HfZrO4 [Pc], La on Zr's site next to interstitial H, polar orthorhombic phase, Hf and Zr in alternate (001) planes, charge -1, spin 1/2, about C1 symmetry, nucleus: O with 2 Zr at 2.02 to 2.24 Å, 1 Hf at 2.09 Å and 1 H at 2.12 Å, 2.24 Å from the atom with the most spin
functional: HSE06 hybrid DFT
remark: this charge is never the stable one
integrated p spin density inside the atomic PAW sphere: 0.007 electrons

wurtzite aluminum nitride [P63mc], substitutional B on the Al site adjacent to substitutional Sc on the Al site, charge +1, spin 1/2, about Cs symmetry, nucleus: N with 1 B at 1.48 Å, 2 Al at 1.93 Å and 1 Sc at 2.12 Å, 3.25 Å from the atom with the most spin
functional: HSE06 hybrid DFT
integrated p spin density inside the atomic PAW sphere: 0.016 electrons

monoclinic hafnia, substitutional In on the Hf site adjacent to substitutional Nb on the Hf site, charge +1, spin 1/2, about C1 symmetry, nucleus: O with 2 Hf at 2.03 to 2.09 Å and 1 In at 2.09 Å, 2.81 Å from the atom with the most spin
functional: HSE06 hybrid DFT
integrated p spin density inside the atomic PAW sphere: 0.018 electrons

diamond (carbon), Be on a lattice site adjacent to N on a lattice site, charge +1, spin 1, about C3v symmetry, nucleus: N with 3 C at 1.51 Å and 1 Be at 1.59 Å, part of the defect, 2.75 Å from the atom with the most spin
functional: HSE06 hybrid DFT
integrated p spin density inside the atomic PAW sphere: 0.004 electrons

wurtzite GaN [P63mc], Sr on Ga's site, charge 0, spin 1/2, about Cs symmetry, nucleus: N with 3 Ga at 1.96 to 1.98 Å and 1 Sr at 2.32 Å, with the most spin
functional: HSE06 hybrid DFT
integrated p spin density inside the atomic PAW sphere: 0.522 electrons

alpha-aluminum oxide, substitutional Ge on the Al site adjacent to substitutional N on the O site, charge -1, spin 1/2, about C1 symmetry, nucleus: O with 3 Al at 1.82 to 1.98 Å and 1 Ge at 1.98 Å, 1.98 Å from the atom with the most spin, mean of 2 alike
functional: HSE06 hybrid DFT
remark: this charge is never the stable one
integrated p spin density inside the atomic PAW sphere: 0.076 electrons

beta-gallium(III) oxide, substitutional Hg on the Ga site, charge 0, spin 1/2, on the Ga site with 6 O at a mean 2.00 Å, about C1 symmetry, nucleus: O with 3 Ga at 1.88 to 2.13 Å and 1 Hg at 2.15 Å, 2.15 Å from the atom with the most spin
functional: HSE06 hybrid DFT
integrated p spin density inside the atomic PAW sphere: 0.183 electrons

m-zirconium dioxide, substitutional Tc on the Zr site, charge 0, spin 3/2, about C1 symmetry, nucleus: O with 3 Zr at 2.08 to 2.16 Å, 2.77 Å from the atom with the most spin
functional: HSE06 hybrid DFT
integrated p spin density inside the atomic PAW sphere: 0.021 electrons

alpha-quartz SiO2 [P3221], B on Si's site next to interstitial Li, charge -1, spin 1/2, about C1 symmetry, nucleus: O with 2 Si at 1.60 to 1.70 Å, 1.7 Å from the atom with the most spin
functional: HSE06 hybrid DFT
remark: this charge is never the stable one
integrated p spin density inside the atomic PAW sphere: 0.090 electrons

periclase (magnesia), substitutional N on the O site adjacent to substitutional N on the O site, charge +1, spin 1/2, about D2h symmetry, nucleus: N with 1 N at 1.47 Å and 4 Mg at 1.97 to 2.25 Å, part of the defect and with the most spin, mean of 2 alike
functional: HSE06 hybrid DFT
remark: this charge is never the stable one
integrated p spin density inside the atomic PAW sphere: 0.283 electrons

c-indium(III) oxide, substitutional C on the O site adjacent to substitutional Sn on the In site, charge 0, spin 1/2, on the In site with 6 O at a mean 2.18 Å, about C1 symmetry, nucleus: O with 4 In at 2.12 to 2.32 Å, 2.98 Å from the atom with the most spin
functional: HSE06 hybrid DFT
integrated p spin density inside the atomic PAW sphere: 0.040 electrons

h-boron nitride, B-on-N antisite adjacent to a N-site vacancy, at the measured lattice, charge 0, spin 1/2, about Cs symmetry, nucleus: N with 3 B at 1.39 to 1.44 Å, 2.51 Å from the atom with the most spin
functional: HSE06 hybrid DFT
integrated p spin density inside the atomic PAW sphere: 0.025 electrons

β-silicon nitride, substitutional Hf on the Si site adjacent to interstitial O, charge -1, spin 1/2, about C1 symmetry, nucleus: N with 3 Si at 1.71 to 1.72 Å, 4.31 Å from the atom with the most spin
functional: HSE06 hybrid DFT
remark: this charge is never the stable one
integrated p spin density inside the atomic PAW sphere: 0.010 electrons

rutile germania, substitutional Au on the Ge site, charge 0, spin 1/2, about C2h symmetry, nucleus: O with 3 Ge at 1.88 to 1.90 Å, 4.34 Å from the atom with the most spin, mean of 2 alike
functional: HSE06 hybrid DFT
integrated p spin density inside the atomic PAW sphere: 0.004 electrons

tetragonal rutile stannic oxide, substitutional Ni on the Sn site, charge -2, spin 1, about D2h symmetry, nucleus: O with 3 Sn at 2.04 to 2.09 Å, 4.69 Å from the atom with the most spin, mean of 2 alike
functional: HSE06 hybrid DFT
integrated p spin density inside the atomic PAW sphere: 0.002 electrons

Si2N2O [Cmc21], B on Si's site next to N on O's site, charge 0, spin 1, about C1 symmetry, nucleus: N with 1 B at 1.56 Å and 2 Si at 1.73 Å, 2.45 Å from the atom with the most spin
functional: HSE06 hybrid DFT
integrated p spin density inside the atomic PAW sphere: 0.083 electrons